Simulation summary

Within GGA-PBEsol, tetragonal HfV3Ru4 [P4/mmm] (remark: without LO-TO splitting) is found to have a top optical phonon of 260 cm⁻¹.

Within r²SCAN, tetragonal Hf3Mn2Pd [P4/mmm] (remark: without LO-TO splitting) is found to have a top optical phonon of 261 cm⁻¹.

Within GGA-PBEsol, monoclinic InGaBP3 [Cm] (remark: without LO-TO splitting) is found to have a top optical phonon of 688 cm⁻¹.

RbNaMg2P2 [P4mm] was studied in PET-MAD-S 1.6+D3(BJ) (machine-learned potential) (remark: without LO-TO splitting), where its top optical phonon equals 356 cm⁻¹.

orthorhombic TaV2W3 [Amm2] was studied in GGA-PBEsol (remark: without LO-TO splitting), where its top optical phonon equals 273 cm⁻¹.

orthorhombic In2Ga3N5 [Imm2] was studied in PET-OMat-S (machine-learned potential) (remark: without LO-TO splitting), where its top optical phonon equals 634 cm⁻¹.

monoclinic Ba2N2H [C2/c] ((001) biaxial strain, ε = -1%) was studied in SevenNet-0 (machine-learned potential) (remark: without LO-TO splitting), where its top optical phonon equals 1327 cm⁻¹.

Bi2OSe2 [C2/m] was studied in r2SCAN+D3(BJ) (remark: without LO-TO splitting), where its top optical phonon equals 557 cm⁻¹.

trigonal GaIn3N3As [P3m1] was studied in PET-OMAD-S (machine-learned potential) (remark: without LO-TO splitting), where its top optical phonon equals 577 cm⁻¹.

tetragonal Ba4SrO5 [I4/m] (under +2.25% shear between [110] and [001]) was studied in r2SCAN+D4 (remark: without LO-TO splitting), where its top optical phonon equals 311 cm⁻¹.

Within GGA-PBEsol, cubic CaAgCu4 [F-43m] (remark: without LO-TO splitting) is found to have a top optical phonon of 277 cm⁻¹.

Within LDA, tetragonal MgY2Ag [P4/mmm] (remark: without LO-TO splitting) is found to have a top optical phonon of 244 cm⁻¹.

orthorhombic NH4At [Imm2] ((001) biaxial strain, ε = -1%) was studied in N12 (remark: without LO-TO splitting), where its top optical phonon equals 3369 cm⁻¹.

Within PET-OMat-S (machine-learned potential), monoclinic Ga3Al2N4P [Cm] ((010) in-plane biaxial strain of +2%, no out-of-plane cell relaxation) (remark: without LO-TO splitting) is found to have a top optical phonon of 619 cm⁻¹.

orthorhombic HfSn3Zr4N2 [Fmmm] was studied in r²SCAN (remark: without LO-TO splitting), where its top optical phonon equals 566 cm⁻¹.

Within GGA-PBEsol, rhombohedral Sr2SeTe [R3m] (remark: without LO-TO splitting) is found to have a top optical phonon of 159 cm⁻¹.

tetragonal Ca4AsSeSCl [I-4m2] (uniaxial strain ∥ [100]: +1%, transverse dimensions constant) was studied in GGA-PBEsol (remark: without LO-TO splitting), where its top optical phonon equals 226 cm⁻¹.

tetragonal BaZnIn3 [I4mm] was studied in HSE (remark: without LO-TO splitting), where its top optical phonon equals 169 cm⁻¹.

Within GGA-PBEsol, Al2PAs [R3m] (remark: without LO-TO splitting) is found to have a top optical phonon of 417 cm⁻¹.

cubic TiFe4Pd [F-43m] (in the unit cell of ZrFe4Pd) was studied in GGA-PBEsol (remark: doubtful; without LO-TO splitting), where its top optical phonon equals 369 cm⁻¹.

Within PET-OMat-S+D3(BJ) (machine-learned potential), bismuthinite (Bi2S3) [Pnma] ([001] axis strained uniaxially by -2.4%) (remark: without LO-TO splitting) is found to have a top optical phonon of 296 cm⁻¹.

Within HSE, tetragonal Mn2RhGe [P4/mmm] (remark: without LO-TO splitting) is found to have a top optical phonon of 259 cm⁻¹.

tetragonal WNiIrRh [I-4m2] was studied in PET-OMat-S (machine-learned potential) (remark: without LO-TO splitting), where its top optical phonon equals 220 cm⁻¹.

Within GGA-PBEsol, rhombohedral CuF3 [R-3c] ((10-10) biaxial strain, ε = +1.2%) (remark: without LO-TO splitting) is found to have a top optical phonon of 554 cm⁻¹.

NiB4 [R-3m] (-2% biaxial strain in the (0001) plane) was studied in r²SCAN (remark: without LO-TO splitting), where its top optical phonon equals 978 cm⁻¹.

Within PET-OMat-S (machine-learned potential), tetragonal FeCu4S4 [I-42m] (remark: without LO-TO splitting) is found to have a top optical phonon of 329 cm⁻¹.

SrZnO2 [Cmcm] was studied in MACE-MPA-0 (machine-learned potential) (remark: without LO-TO splitting), where its top optical phonon equals 573 cm⁻¹.

Within GGA-PBEsol, rhombohedral Pb3MgSe2Te2 [R3m] (remark: without LO-TO splitting) is found to have a top optical phonon of 209 cm⁻¹.

SiGe3O8 [P-4] (-2.4% biaxial strain in the (001) plane) was studied in HSE (remark: without LO-TO splitting), where its top optical phonon equals 1069 cm⁻¹.

monoclinic Zn3BiI3 [Pm] was studied in PET-OMAD-S (machine-learned potential) (remark: without LO-TO splitting), where its top optical phonon equals 208 cm⁻¹.

Within r²SCAN, hexagonal Ti2Sn [P63/mmc] ((0001) biaxial strain, ε = +1.5%) (remark: without LO-TO splitting) is found to have a top optical phonon of 289 cm⁻¹.

Within SevenNet-0 (machine-learned potential), rhombohedral CdMg6S7 [R3m] (remark: without LO-TO splitting) is found to have a top optical phonon of 348 cm⁻¹.